Calculated properties

| Crystal | System | Functional | Remark | Result |
|---|---|---|---|---|
| a-TiO2 slab with 4.1 surface OH per nm² | reaction Ru(acac)2(CO)2 → RuC12H14O6* (in which its C bonds to the surface's O; Ru(acac)2(CO)2 = bis(acetylacetonato)dicarbonylruthenium), surface cell area 1.46 nm² | r2SCAN+rVV10 | one patch of a glass that a learned potential made | C-O distance at the transition state (a bond that the reaction forms) 1.76 Å; lower bound on the transition state's imaginary frequency 310 cm-1 |
| hydroxylated h-La2O3(0001) with 10.0 OH nm⁻² | reaction Ru(dmbd)(CO)3 → RuC9H10O3* (in which the surface's O-H bond parts; Ru(dmbd)(CO)3 = tricarbonyl(2,3-dimethylbutadiene)ruthenium), surface cell area 1.20 nm² | r2SCAN+rVV10 | the slab has a lower form; the surface has many forms, and lower ones may exist | C-O distance at the transition state (a bond that the reaction forms) 1.94 Å; O-H distance at the transition state (a bond that the reaction breaks) 1.00 Å; lower bound on the transition state's imaginary frequency 209 cm-1; zero-point correction to the transition-state energy (relative to the separated reactants) 0.01 eV |
| a-Al2O3 slab with 7.2 surface OH per nm² | reaction butanal → butanal* (bound by its C and its O, with one of the surface's OH pulled off it and onto the C in the product's settled form), surface cell area 1.11 nm² | r2SCAN+rVV10 | one patch of a glass that a learned potential made; the slab has a lower form | C-O distance at the transition state (a bond that the reaction forms) 1.66 Å; O-Al distance at the transition state (a bond that the reaction forms) 2.77 Å; lower bound on the transition state's imaginary frequency 131 cm-1; zero-point correction to the transition-state energy (relative to the separated reactants) 0.07 eV |
| (0001) facet of wurtzite-type ZnO bearing 5.6 bridging hydroxyl (OH) groups per square nanometer | reaction Mo(CO)6 → MoC6O6* (in which the surface's O-H bond parts), surface cell area 1.08 nm² | r2SCAN+rVV10 | the polar slab has an unscreened field | C-O distance at the transition state (a bond that the reaction forms) 1.87 Å; O-H distance at the transition state (a bond that the reaction breaks) 0.98 Å; lower bound on the transition state's imaginary frequency 103 cm-1; zero-point correction to the transition-state energy (relative to the separated reactants) 0.02 eV |